Calculated properties

Task: estimate the PBEsol+D3(BJ) result for CuAgZnSiSTe3 (No. 1) (remark: doubtful: it includes the strain energy of another functional's geometry).
Answer: mixing enthalpy with respect to Cm Cu2ZnSiSTe3 and Cm Ag2ZnSiSTe3 2.974 meV/atom